Simulation summary

DFT (LDA) gives KRbAsOF5 (space group No. 44) a volume per atom of 15.1 Å3/atom.
hybrid DFT (HSE06) predicts that ordered Zn0.5Cd0.5At2 (space group No. 17) has a theoretical smallest direct gap of 2.580 eV.
DFT (r2SCAN) gives MgZrIrIn (space group F-43m) a unit cell dimension a of 6.597 Å, a ρ of 9.777 g/cm³, an average nearest-neighbour interatomic distance of 2.856 Å, a smallest first-neighbour distance of iridium of 2.856 Å and a d_max from Ir to its first coordination shell of 2.856 Å.
DFT (PBEsol) gives SrBaNI (space group No. 164) a lowest ω_opt(Γ) (< 0 if imaginary) of 32.13 cm-1 and a κ_lat ⊥ c at 300 K of 1.717 W m⁻¹ K⁻¹.
MS-B86bl predicts that V3Ag (space group Cmmm) (on the lattice of V3Zn) has a density of states within about 0.2 eV of the Fermi energy of 0.891 states/eV per atom and a mean Fermi speed of 3.245 10⁵ m/s.
hybrid DFT (HSE06) predicts that TiRu2 (space group No. 227) (keeping the TiCo2 lattice) has a theoretical bandgap of 0.00 eV.
DFT (r2SCAN) gives B1 CdO (ε_biax = +1.2% in the (001) plane) a density of states within about 0.2 eV of the Fermi energy of 0.037 states/eV per atom, an energy relative to the unstrained structure of 2.402 meV atom⁻¹ and an average in-plane normal stress (+ tensile, − compressive) of 2.385 GPa.
MACE-MPA-0 (machine-learned potential) predicts that KRb3Sr4Bi4 (space group No. 107) has a v_t (polycrystal) of 1.173 km/s and a Debye temperature from elastic constants of 108.5 K.
DFT (r2SCAN) predicts that Sc3InN4 (space group I4/mmm) (at 6 GPa) has a volume per atom of 11.5 Å3/atom.
HSE06+D3 gives gamma-InSe (applied [1-100]–[0001] shear of +3%) a theoretical smallest direct gap of 1.208 eV, an energy relative to the unstrained structure of 0.518 meV atom⁻¹ and a τ_shear of 0.194 GPa. In the lab, unstrained InSe (rhombohedral, R3m) shows a smallest direct gap of 1.35 eV.
DFT (r2SCAN) gives Ba2CuZn (space group No. 160) a volume per atom of 37.9 Å3/atom.
PBEsol on HSE06 bands with spin–orbit coupling predicts that 4H-SiC (space group P63mc) (-1.2% biaxial strain in the (0001) plane) has an electron mobility (directional average, 300 K) of 1334 cm2/V·s, a μ_e,⊥(300 K) along the strain-plane normal of 1540 cm2/V·s, a 300 K hole mobility μ_p, avg. over crystal directions of 136.0 cm2/V·s, an average μ_h in the strain plane at 300 K of 145.6 cm2/V·s and a p-type carrier mobility at 300 K, perpendicular to the plane of applied strain of 116.7 cm2/V·s. In experiments on SiC (4H, P63mc), the electron mobility is 400 cm²/(V s) (1e+18 carriers per cm³, approximate value) and the hole mobility is 115 cm²/(V s) (298 K, undoped).
DFT (PBEsol) predicts that LuSb2O4Cl (space group P4/mmm) has a volume per atom of 14.9 Å3/atom.
rSCAN predicts that Pd3S2 (space group No. 155) has a density of states within about 0.2 eV of the Fermi energy of 0.357 states/eV per atom.
DFT (r2SCAN) predicts that α-ZnP2 (space group P43212) (-2.25% uniaxial strain along [001]) has a unit cell dimension a of 5.090 Å, a c-axis lattice parameter of 18.02 Å, a ρ of 3.622 g/cm³, an average nearest-neighbour interatomic distance of 2.222 Å, a smallest first-neighbour distance of zinc of 2.329 Å and a d_max from Zn to its first coordination shell of 2.387 Å. Measurements on unstrained ZnP2 (tetragonal, P41212) find a = 5.074, c = 18.561 Å and a density of 3.51 g/cm³.
DFT (PBEsol) predicts that MnP-type NiGe (-3% uniaxial strain parallel to [010]) has an intrinsic resistivity at 300 K of 11.2 micro-ohm cm. In experiments on NiGe (Pnma), the resistivity is 16 μΩ cm (film, germanide formed on Ge at 300-500 C).